DFT results

formula	space group	system	theory	calculated band gap [eV]
Hf4O	Fdd2	(010) surface, 13.9 Å film	HSE06	0.00